First-principles data

an adlayer of acac on Rh(100), 1.82 nm² cell, acac: acetylacetonate; r2SCAN+rVV10//rev-vdW-DF2 (remark: not checked against measurements); average formation energy per adsorbate at a coverage of 3.9 nm⁻², relative to gas-phase CH4, H2O and H2 4.93 eV; average formation energy per adsorbate at a coverage of 4.4 nm⁻², relative to gas-phase CH4, H2O and H2 5.27 eV; average formation energy per adsorbate at a coverage of 5.0 nm⁻², relative to gas-phase CH4, H2O and H2 5.48 eV
atomic H adlayer on Ir(100), 1.19 nm² surface supercell; rev-vdW-DF2; average formation energy per adsorbate at a coverage of 0.8 nm⁻², relative to gas-phase H2 -0.64 eV; average formation energy per adsorbate at a coverage of 2.5 nm⁻², relative to gas-phase H2 -0.65 eV; average formation energy per adsorbate at a coverage of 5.0 nm⁻², relative to gas-phase H2 -0.66 eV; average formation energy per adsorbate at a coverage of 7.6 nm⁻², relative to gas-phase H2 -0.67 eV; average formation energy per adsorbate at a coverage of 10.1 nm⁻², relative to gas-phase H2 -0.67 eV; average formation energy per adsorbate at a coverage of 13.4 nm⁻², relative to gas-phase H2 -0.68 eV
Al-terminated D023-ZrAl3(110) covered by a N(CH3)2 adlayer, 1.47 nm² surface supercell; r2SCAN+rVV10//rev-vdW-DF2 (remark: not checked against measurements; the surface itself rearranges; may be far too high, as forms that rebuild the surface were set aside); average formation energy per adsorbate at a coverage of 6.8 nm⁻², relative to gas-phase CH4, NH3 and H2 1.92 eV
adlayer of atomic P on Al/Cu-terminated θ-CuAl2(101), 1.41 nm² surface supercell; rev-vdW-DF2 (remark: not checked against measurements; the surface itself rearranges); mean formation energy per adsorbate at 6.4 per nm², against PH3(g) and H2(g) -0.82 eV; mean formation energy per adsorbate at 8.5 per nm², against PH3(g) and H2(g) -0.71 eV